polar orthorhombic (Pca21) ZrO2 with Sr on 6.25% of the cation sites and Mo on 6.25% of the cation sites, stress-free, one quasi-random Zr28Sr2Mo2O64 cell, single domain, axis 1 the long one and 3 along the polarization as counted from fluorite; DFT-LDA (remark: not checked against measurements); C44 76 GPa; C55 77 GPa; C66 112 GPa
MoI₂_ads → MoI_ads + I_ads on silicon-terminated tetragonal MoSi₂(112); rev-vdW-DF2; d(Mo–I) at the transition state for the bond being cleaved 3.79 Å; abs(ν_imag) at the TS, rigid slab 20 cm^-1; net QTAIM charge on the adsorbate in the transition state -0.51 e; zero-point vibrational energy correction to the forward reaction barrier -0.01 eV